At the optB86b-vdW on r²SCAN geometries level, Ti impurity in tetragonal Nb4N3 in I4/mmm, no. 139 (chemical-potential range limited by precipitation of the pure elements or by vacancies forming spontaneously, without other compounds as competing phases) (remark: the same calculation in r2SCAN missed its lab check) shows an equilibrium activation energy for diffusion by the Nb vacancy mechanism, relative to its most stable site (Nb-rich limit) of 5.58 eV and a Q (V_Nb mechanism, equilibrium, N-rich, from the most stable site) of 3.57 eV.
According to PBEsol on r²SCAN geometries, Sc impurity in trigonal diniobium nitride in P-31m, no. 162 (chemical-potential range limited by precipitation of the pure elements or by vacancies forming spontaneously, without other compounds as competing phases) (remark: the same calculation in r2SCAN missed its lab check) has an equilibrium activation energy for diffusion by the Nb vacancy mechanism, relative to its most stable site (Nb-rich limit) of 6.44 eV and a Q (V_Nb mechanism, equilibrium, N-rich, from the most stable site) of 4.83 eV.